DFT results

r2SCAN+rVV10 gives rhombohedral BaTl2O2 (space group R-3m) a shear modulus of 15 GPa and a Young's modulus of 40 GPa.
r2SCANh predicts that tetragonal BeZnO2 (space group I-42d) has a magnetic moment of 0.0 μB per atom.
r²SCAN gives NaAgV2O4F4 (space group P2/c) a bulk modulus of 61 GPa.
r2SCAN+rVV10 gives wurtzite-kesterite ZnAg2SiS4 a density of 4.42 g/cm³, an energy above competing phases of -12 meV/atom and a cohesive energy of 3.75 eV/atom. Experimentally, it has a density of 4.366 g/cm³ (monoclinic, calculated from X-ray cell).
Boltzmann equation in the hybrid HSE06 predicts that CuAl3As2Se2 (space group P-4m2) has a share of the lattice thermal conductivity that is tunnelling between modes at 300 K by the Boltzmann equation in HSE06 of 0.86 %, a ratio of the best direction's lattice thermal conductivity to the worst's at 300 K by the Boltzmann equation in HSE06 of 2.21, a lattice thermal conductivity in its worst direction at 300 K by the Boltzmann equation in HSE06 of 5.21 W/(m K), a mean width of the phonons, as a share of their frequency, at 300 K by the Boltzmann equation in HSE06 of 1.16 % and a mean lattice thermal conductivity in HSE06 at 300 K of 9.41 W/(m K).
an independent-particle absorption spectrum (r2SCAN, shifted to HSE06's gap) gives hollandite-type Mn6KO12 (space group I4/m) (remark: by direct transitions alone, 0.07 eV above the indirect gap) a photon energy at which absorption reaches 1 per μm of 1.51 eV.
r2SCAN+rVV10 gives tetragonal NiNb4Ge (space group P4/mcc) a width of the hyperbolic range of photon energy of 0.00 eV, a chroma C* of 4, a lightness L* of 81, a redness a* of 0.00, a yellowness b* of 4 and a least plasma energy over polarisations of 2.11 eV.
r²SCAN predicts that monoclinic ZrCu2Te3 (space group C2/m) has a bulk modulus of 44 GPa.
an optimally tuned hybrid (PBE-based) predicts that In7GaP8 (space group F-43m) has a tuned share of exact exchange at short range of 23.5 % and a spread of the Wannier function that it's tuned on of 3.72 Å².
HSE06 predicts that NaTa3O8 (space group P21/c) (temperature: 300) has a lattice thermal conductivity along c at 300 K by the Boltzmann equation in HSE06 of 2.69 W/(m K).
r²SCAN predicts that tetragonal TiSc2N3 (space group I4/mmm) has a resistivity at 300 K of a square wire 8 nm wide in r2SCAN, with any correction for spin-orbit coupling of 25.5 μΩ cm, a Drude lifetime of the electrons at 300 K in r2SCAN, with any correction for spin-orbit coupling of 10.6 fs, a phonon-limited resistivity at 77 K by Ziman's formula in r2SCAN, with any correction for spin-orbit coupling of 1.50 μΩ cm, a plasma energy in r2SCAN, with any correction for spin-orbit coupling of 5.00 eV, a rise of the phonon-limited resistivity with temperature at 300 K in r2SCAN, with any correction for spin-orbit coupling of 0.447 % per K and a ratio of the highest to the lowest resistivity by direction of 1.44.
r²SCAN gives the (22-1) surface of SrPbO2 (space group C2/c) a surface energy of 0.5 J/m².
r²SCAN gives tetragonal VK3O4 (space group I-42m) an electronic permittivity by r2SCAN of 2.48.
r²SCAN predicts that a (1 1 1)-oriented surface of Aurivillius-phase Ti5Bi4Sr2O18 (space group Aea2) has a surface energy of 0.9 J/m².
r²SCAN predicts that the (001) surface of LaGaSe2 (space group Pm) (remark: may be polar) has a surface energy of 0.6 J/m².
r²SCAN gives a (0 1 1)-oriented surface of orthorhombic PdMg4Y (space group Cmcm) a work function of 3.3 eV.